r2SCAN run on Cu2 Ge1 S4 Sr1 (P3221, No. 154) finished: ω_max = 413 cm^-1, frequency of the uppermost LO branch as q → 0 = 413 cm^-1, arithmetic mean of the phonon frequencies = 194 cm^-1, Debye temp. (from avg. phonon frequency) = 371 K, widest gap in the phonon density of states = 38 cm^-1, vibrational energy at 0 K = 36.0 meV atom⁻¹
r2SCAN run on Ag1 Cr4 S8 Zn1 (F-43m, No. 216) finished: ω_max = 389 cm^-1, arithmetic mean of the phonon frequencies = 230 cm^-1, Debye temp. (from avg. phonon frequency) = 441 K, widest gap in the phonon density of states = 11 cm^-1, vibrational energy at 0 K = 42.8 meV atom⁻¹, constant-volume specific heat (Cv, 298 K) = 0.488 J/g·K
r²SCAN+U run on O12 P3 Ti2 V1 (R-3c, No. 167) (remark: has imaginary modes; may be too low, without LO-TO splitting) finished: ω_max = 1075 cm^-1
r²SCAN+rVV10 run on Na2S·5H2O (Cmcm, No. 63) finished: ω_max = 3596 cm^-1, frequency of the uppermost LO branch as q → 0 = 3583 cm^-1, arithmetic mean of the phonon frequencies = 1042 cm^-1, Debye temp. (from avg. phonon frequency) = 1999 K, widest gap in the phonon density of states = 1601 cm^-1, vibrational energy at 0 K = 193.7 meV atom⁻¹
r²SCAN+rVV10 run on beta-LiAlH4 finished: ω_max = 1804 cm^-1, arithmetic mean of the phonon frequencies = 784 cm^-1, Debye temp. (from avg. phonon frequency) = 1504 K, widest gap in the phonon density of states = 616 cm^-1, vibrational energy at 0 K = 145.8 meV atom⁻¹, constant-volume specific heat (Cv, 298 K) = 1.90 J/g·K
r2SCAN run on Ba1 La2 O4 (Cmcm, No. 63) finished: ω_max = 525 cm^-1, frequency of the uppermost LO branch as q → 0 = 525 cm^-1, arithmetic mean of the phonon frequencies = 222 cm^-1, Debye temp. (from avg. phonon frequency) = 426 K, widest gap in the phonon density of states = 0 cm^-1, vibrational energy at 0 K = 41.3 meV atom⁻¹
r2SCAN run on Ce1 Fe1 Ge3 (I4mm, No. 107) finished: ω_max = 322 cm^-1, arithmetic mean of the phonon frequencies = 159 cm^-1, Debye temp. (from avg. phonon frequency) = 306 K, widest gap in the phonon density of states = 43 cm^-1, vibrational energy at 0 K = 29.6 meV atom⁻¹, constant-volume specific heat (Cv, 298 K) = 0.284 J/g·K
r2SCAN run on B1 Rh6 Ti2 (Fm-3m, No. 225) finished: ω_max = 676 cm^-1, arithmetic mean of the phonon frequencies = 229 cm^-1, Debye temp. (from avg. phonon frequency) = 440 K, widest gap in the phonon density of states = 356 cm^-1, vibrational energy at 0 K = 42.6 meV atom⁻¹, constant-volume specific heat (Cv, 298 K) = 0.274 J/g·K